{"formula": "Mg6SrZn4", "sg": "P-6m2, #187", "xc": "r2SCAN", "lattice constant a [Å]": 7.734, "cell parameter along the c axis [Å]": 4.493}
{"formula": "Ba2ZnIn", "case": "(110) film, about 14 Å thick", "xc": "PBEsol", "lattice constant a [Å]": 5.797, "cell parameter along the b axis [Å]": 8.198, "mean nearest-neighbor separation [Å]": 3.408, "out-of-plane distance between the outermost atoms [Å]": 11.71}
{"formula": "Co4MgS8Zn", "sg": "F-43m, #216", "xc": "r2SCAN", "lattice constant a [Å]": 9.672}
{"formula": "RuPdGa2", "sg": "Fm-3m", "xc": "r2SCAN", "lattice constant a [Å]": 6.055, "crystal density [g/cc]": 10.38, "mean nearest-neighbor separation [Å]": 2.622, "shortest interatomic distance d_min [Å]": 2.622}
{"formula": "NbO", "sg": "Pm-3m", "case": "Ga substituting for Nb, 1 in 12", "xc": "r2SCAN", "lattice constant a [Å]": 4.220, "average bond length at the dopant site (4 nearest neighbors) [Å]": 2.209, "atomic volume change ΔΩ/Ω0 [%]": 0.205}
{"formula": "α-antimony telluride", "case": "Au_Sb defect, on 1 of 14 sublattice sites", "xc": "r2SCAN+D3(BJ)", "lattice constant a [Å]": 4.248, "cell parameter along the c axis [Å]": 30.63, "average bond length at the dopant site (6 nearest neighbors) [Å]": 2.952, "atomic volume change ΔΩ/Ω0 [%]": -2.453}
{"formula": "Y4CoPd", "sg": "C2/c", "xc": "r2SCAN", "lattice constant a [Å]": 8.801, "cell parameter along the b axis [Å]": 13.29, "cell parameter along the c axis [Å]": 6.202, "crystal density [g/cc]": 5.737, "mean nearest-neighbor separation [Å]": 2.818, "cell angle beta (conventional cell) [deg]": 123.8}
{"formula": "Al2Ni4ScZr", "sg": "P-6m2, #187", "case": "Ga_Al defect, dopant: Ga, 25%", "xc": "r2SCAN", "remark": "doubtful: differences from other cells or methods may come from unequal k-meshes, smearings or other settings", "lattice constant a [Å]": 4.057, "cell parameter along the c axis [Å]": 8.083, "average bond length at the dopant site (6 nearest neighbors) [Å]": 2.436}